Compound & System & Functional & Remark & Solute energy at the most stable free-surface site on either side of the fracture, relative to substitutional solution in bulk Mo (negative = segregates) [eV] \\
\hline
Zn at the Σ9 symmetric tilt boundary with GB plane (114) and tilt axis [1-10] in bcc Mo & 1 solute atom per 0.84 nm² & r2SCAN meta-GGA & not checked against measurements & -1.82 \\